DFT results

interstitial O near the interface of amorphous HfO2 on amorphous In3GaZn2O8, 5.1 Å into the amorphous HfO2 from interface 1, bonded to 3 Hf + 1 O at charge +2, bonded to 3 Hf at charge -2
functional: HISS
remark: one site in one model; shallow levels aren't counted; includes a wider rearrangement of the stack; the defect moves or rebonds away from this site
stable charge state at the VBM of amorphous In3GaZn2O8: 2 e
stable charge state with the Fermi level at the conduction band minimum of a-In3GaZn2O8: -2 e

interstitial O near the a-Al2O3/a-In3GaZn2O8 interface, 1.3 Å from interface 1 in a-Al2O3, bonded to 2 O for q = +2 and to 3 Al for q = -2
functional: HISS
remark: one site in one model; shallow levels aren't counted; includes a wider rearrangement of the stack; the defect moves or rebonds away from this site; its depth differs with its charge
stable charge state at the VBM of amorphous In3GaZn2O8: 2 e
stable charge state with the Fermi level at the conduction band minimum of a-In3GaZn2O8: -2 e